Simulation summary

At the r²SCAN level, La-substituted wurtzite Al0.67Sc0.33N (8.33% cation-site substitution) ((0001) film, +2% epitaxial strain, one Al28Sc16La4N48 SQS supercell) (remark: not checked against measurements) shows a stiffened longitudinal acoustic velocity along c of 7.93 km/s. At the transition-state theory on r2SCAN+rVV10 level, tetrakis(dimethylamido)hafnium adsorbed on a full inhibitor layer of aniline (bound by aniline → C6H6N* + ½ H2; 1.9 per nm²) on bare Ru(0001) (1.57 nm² cell, gas at 10 Pa) (remark: not checked against measurements; with estimated vibrations) shows a log10 of the equilibrium fractional coverage of the molecular (non-dissociated) precursor state at 250 °C, ignoring its reactions of -7.6.